Simulation summary

With r2SCAN ΔSCF, we obtain for an O atom (neighbours Zn at 1.94 Å (which has 5 O), Zn at 1.97 Å (4 O), Zn at 1.97 Å (5 O), Zn at 2.02 Å (4 O); 2.39 Å from the defect) at interstitial H (charge -1; as H on metal; nearest metals Zn at 1.7 Å, Zn at 1.7 Å, Zn at 2.6 Å, Zn at 2.7 Å and Zn at 2.9 Å) in amorphous oxide of In and Zn in the atomic ratio 1:2 (remark: not checked against measurements; a learned potential made the glass; usually not the lowest form at this charge; includes a lasting rearrangement of the glass; without the cell's charged background, about 0.2 eV higher per unit of positive charge) a ΔBE(O 1s) relative to the O mean in the defect-free film of -0.51 eV. With DD-PBE0 on HSE06 geometries, we obtain for a N_O-Ge_Y pair in bixbyite yttria (S = 1/2 center of charge +1 and roughly C1 symmetry, on the Y site coordinated by 6 O at 2.28 Å on average) a N↑ − N↓ summed over all Ge atoms of -0.01 electrons, a N↑ − N↓ summed over all N atoms of 0.87 electrons, a N↑ − N↓ summed over all O atoms of 0.13 electrons and a N↑ − N↓ summed over all Y atoms of 0.01 electrons. With RPBE on rescaled rev-vdW-DF2 geometries, we obtain for outward diffusion of O at the stepped Rh(211) surface (1.4 O atoms/nm², from its most stable site 2.15 to 4.3 Å deep to that up to 2.15 Å deep) (remark: not checked against measurements; not the effective barrier, as the route passes a lower minimum that would trap the atom) a saddle-point energy relative to the initial site, ZPE not included of 1.14 eV. Calculations on an N vacancy near the interface of Si3N4 on Si(111) (5.4 Å into the amorphous Si3N4 from interface 1, at a site bonded to 3 Si, Fermi level at the VBM of Si, against N2 molecules) with r²SCAN (remark: one site in one model; the defect moves or rebonds away from this site; not checked against measurements) yield a defect formation energy in charge state -1 of 3.72 eV. Calculations on dissolved Li in TiB2 [P6/mmm] (rich limits set by the pure elements or spontaneous vacancies, ignoring other compounds) with PBEsol on r2SCAN geometries (remark: the same calculation in r2SCAN missed its lab check; may not be converged with the cell's size; this route is in doubt) yield an activation energy for Ti-vacancy-mediated diffusion at equilibrium under Ti-rich conditions, referenced to the most stable site of 11.12 eV and an equilibrium activation energy Q for diffusion via Ti vacancies in the B-rich limit, measured from its lowest-energy site of 7.73 eV. With HSE06 on r2SCAN geometries, we obtain for GaAs:Hg (F-43m, N_Hg = 6.9×10²⁰ cm⁻³, 3.12% of Ga sites) (periodically repeated neutral dopants, lattice constants fixed at the undoped r2SCAN values, no SOC) (remark: not checked against measurements) a band velocity at the Fermi surface normalized to the undoped band's (corrected for the dopant array's band folding) of 0.99, an unfolded spectral weight at the Fermi level of 80 %, a proportion of the band's wavefunction weight on Hg sites at E = E_F of 5.4 % and a contribution of the replaced host atom to the band at the Fermi surface before doping of 0.9 %. With r²SCAN, we obtain for an O atom (bonded to 2 In and 2 Ga; to 1 In and 2 Ga without the defect; 3.08 Å from the defect) at an O vacancy holding one H (charge +1; as H on metal; the missing O was bonded to 2 Ga and 1 Zn; nearest metals Ga at 1.7 Å, Zn at 2.2 Å, Ga at 2.2 Å, Zn at 2.8 Å and Ga at 3.2 Å) in amorphous oxide with a metal composition of In:Ga:Zn = 2:3:1 (remark: such values missed their lab check; a learned potential made the glass; includes a lasting rearrangement of the glass) a ¹⁷O NMR quadrupolar coupling parameter C_Q of -2.58 MHz and an asymmetry parameter η of the electric field gradient tensor of 0.86. Calculations on the reaction Cl(g) → Cl(surface) on AlN(101̄0) + 8.6 Cl/nm² (adsorbed on the bare surface) (0.93 nm² surface cell) with r2SCAN+rVV10 (remark: not checked against measurements; a rebuilt layer, which a real surface needn't reach) yield a ΔE_r averaged over coverage from 0 to this value of -3.29 eV. Calculations on Pd migration by the vacancy mechanism in Nb4N3 [I4/mmm] (on Nb's site, paired with a vacancy of Nb) with r²SCAN (remark: not checked against measurements; activation energies built on it missed their lab check) yield a barrier to migration parallel to the (001) plane of 3.75 eV, an upper-bound activation energy for migration in three dimensions of 4.23 eV and a peak energy of the highest impurity–vacancy exchange step, measured from the most strongly bound impurity–vacancy pair of 1.83 eV. Calculations on a Fᵢ-Ba_Hf pair in monoclinic hafnia (charge 0, spin 1/2, about C1 symmetry, nucleus: O with 3 Hf at 2.05 to 2.16 Å and 1 O at 2.33 Å, 2.33 Å from the atom with the most spin) with HSE06 (remark: a lower, rearranged state exists) yield a principal component of A(¹⁷O) with the smallest absolute value of -3.14 MHz, a ¹⁷O HFC principal value A_ii (second largest in magnitude) of -3.88 MHz, an oxygen-17 hyperfine interaction tensor eigenvalue farthest from zero of -96.5 MHz and a core-polarisation term of the isotropic ¹⁷O HFCC of 26.4 MHz. Calculations on magnesium atoms randomly occupying aluminum lattice sites in rhodium aluminide [Pm3̄m, #221] (11.8 defects per 100 lattice sites, i.e. 24% of the Al sublattice) with PBEsol yield a root-mean-square displacement of atoms from their ideal lattice positions of 0.05 angstrom and a maximum principal strain across cells, referenced to the volume-matched perfect crystal, with an uncertainty of up to 2 percentage points of 0.1 %. Calculations on an Au_Ti center in tetragonal STO [I4/mcm, #140] (charge -2, spin 1/2, about C1 symmetry, nucleus: O with 1 Ti at 1.84 Å, 1 Au at 2.10 Å and 4 Sr at 2.59 to 2.97 Å, 2.1 Å from the atom with the most spin, mean of 4 alike) with r2SCAN on HSE06 geometries (remark: this charge is never the stable one; some of the distortion may be the host's own) yield an e²qQ/h for ¹⁷O of -3.81 MHz and a Voronoi atomic spin population ρ of 0.090 electrons. With harmonic transition-state theory on optB88-vdW//rev-vdW-DF2, we obtain for the reaction Ru(cyclo[C(CH2CH2)CHCHCHCH])(EtCp)* → Ru(EtCp)* + cyclo[C(CH2CH2)CHCHCHCH]* on Al/Ru-terminated RuAl(110) (remark: the same calculation in rev-vdW-DF2 missed its lab check on barriers; an adsorbate's ring lies on the surface, and has nearly left its metal) a log₁₀ of the forward rate constant k_f (s⁻¹) at 200 °C of 7.2, a log₁₀ of the forward rate constant k_f (s⁻¹) at 300 °C of 8.3 and a log₁₀ of the forward rate constant k_f (s⁻¹) at 400 °C of 9.1. Calculations on an Y_Zr-N_O pair in monoclinic zirconium dioxide (ground-state configuration in each charge state) with r²SCAN (remark: the supercell may bias an open shell's anisotropy; not checked against measurements) yield a strain derivative of the defect formation energy, dE_f/dε, for biaxial tension in the (001) plane, q = +3, E_F at the VBM of -60 meV/% and a dE_f/dε (uniaxial stress ∥ [100], tensile ε > 0, q = +3, E_F = E_VBM) of -38 meV/%. Calculations on Cl on O's site in amorphous In-Ga-Zn oxide (In:Ga:Zn = 1:3:2) (at an O site originally bonded to Ga at 1.85 Å, In at 2.09 Å, In at 2.09 Å) with HSE06 (remark: a learned potential made the glass; not checked against measurements; one site in one model) yield a ΔE_rxn of O vacancy filling (½Cl₂ reference, charge 0 → +1, E_F = E_C, negative when favored) of -0.86 eV. With HISS, we obtain for the Si dangling bond with one Ge, one O and one Si neighbour near the interface of HfO₂/SiO₂ on (001)-oriented Si₀.₅Ge₀.₅ strained to Si (0.4 Å into the Si0.5Ge0.5 from interface 4, the lower (001) face of Si0.5Ge0.5 against SiO2, total charge 0, reaction: Si-H + H2O → Si-OH + H2) (remark: one path at one site in one model; the molecule starts bonded to another atom; the products have a lower arrangement; not checked against measurements) a reaction energy, ΔE of 1.03 eV. Calculations on the reaction SiH2I2* → SiHI2* + H* on Co/Si-terminated CoSi(100) precovered with 3.2 Me-amd per nm² (1.56 nm² cell, Me-amd: N,N'-dimethylacetamidinate) with harmonic transition-state theory on RPBE//rev-vdW-DF2 (remark: it may split as it lands; the layer has a lower arrangement that the search missed; the barrier may be too low, as DFT didn't follow the whole path; the reactant is unbound in this method, so this means little) yield a log₁₀ of the forward rate constant k_f (s⁻¹) at 200 °C of -9.9, a log₁₀ of the forward rate constant k_f (s⁻¹) at 300 °C of -6.0 and a log₁₀ of the forward rate constant k_f (s⁻¹) at 400 °C of -3.3. With r²SCAN, we obtain for an O atom (bonded to 2 In and 1 Zn; 3.46 Å from the defect) at an O vacancy (charge +2; the missing O was bonded to 4 In; nearest metals In at 2.3 Å, In at 2.7 Å, In at 2.7 Å, In at 2.8 Å and In at 3.4 Å) in amorphous oxide of In and Zn in the atomic ratio 5:1 (remark: such values missed their lab check; a learned potential made the glass) a ¹⁷O NMR quadrupolar coupling parameter C_Q of 4.49 MHz and an asymmetry parameter η of the electric field gradient tensor of 0.26. With harmonic transition-state theory on RPBE//rev-vdW-DF2, we obtain for the reaction AlH3(N(CH3)3)* → AlH3* + N(CH3)3* on Al-terminated γ-TiAl(110) precovered with 3.7 N(CH3)2 per nm² (surface cell area 1.37 nm²) (remark: the barrier may be far too high, as the path may not begin at the reactant's lowest pose; the layer rearranges into a higher form than its reference, and a lower one may exist; the barrier may be far too high, as the top wasn't joined to the reactant; no saddle, as the path falls straight to the products; may be too fast, as any rise to the separated fragments isn't counted) a log10 γ (reaction probability per gas-phase collision with the surface, no blocking by the layer, 300 °C) of -10.6. Calculations on an O atom (in C3H9O5Si; bonded to O and Si) of the adsorbed product of the step O-SiMe(OMe)2* + O3 → O-Si(OMe)2(OOOMe)* (earlier: SiMe(OMe)3 binds at O-H and loses OMe as MeOH) on α-cristobalite SiO2(101) with 4.9 single silanols per nm² (coverage 0.61 per nm²) with r2SCAN ΔSCF on r2SCAN+rVV10 geometries (remark: not checked against measurements; the product may have lower forms; less sure, as electrons probably drifted into a level that the hole pulls down) yield an O 1s core-level shift (CLS) from O bonded to O in the free O₃ molecule of -3.35 eV and a final-state term of the O 1s CLS (ref. O bound to O in gas-phase O₃) of -1.90 eV. With r2SCAN+rVV10 on rescaled r2SCAN geometries, we obtain for a Heᵢ center in dititanium nitride [P4₂/mnm, #136] (preferred site, He(g) reference state) (remark: not checked against measurements) a dissolution energy neglecting zero-point vibrations of 3.10 eV and a dissolution energy with r2SCAN zero-point correction of 3.18 eV. With r2SCAN on HSE06 geometries, we obtain for a N_Ge-In_Ge pair in diamond-cubic germanium (at the measured lattice, charge -1, spin 1/2, about C3v symmetry, nucleus: Ge with 4 Ge at 2.45 to 2.46 Å, 9.72 Å from the atom with the most spin, mean of 3 alike) (remark: the cell is far too small for this state; sensitive to the k-mesh) a Voronoi atomic spin population ρ of 0.004 electrons. With HSE06, we obtain for an O vacancy with 2 H atoms added near the interface between HfSiO₄ and Si(001) (0.4 Å into the amorphous HfSiO₄ from interface 1, the upper (001) face of silicon against HfSiO₄) (remark: one site in one model; its depth differs with its charge; not checked against measurements) a binding energy (positive if bound) relative to 2 separate atoms of interstitial H 7.6 Å into the amorphous HfSiO4 (Fermi level at the VBM of Si) of 1.27 eV. With rev-vdW-DF2, we obtain for the dissociation of adsorbed TaF₅ into adsorbed TaF₄ and F on the Cl-covered, Si-terminated TaSi₂(101̄2) surface (7.9 Cl nm⁻²) (surface cell area 1.53 nm²) (remark: this method missed its lab check on clean surfaces' barriers; the surface itself rearranges; counts from the reactant's rearranged layer; the top may be too high, as its layer is in a higher form than the reactant's; may include a further rebuilding of the surface) a transition-state energy referenced to the vapor-phase reactant of 1.35 eV.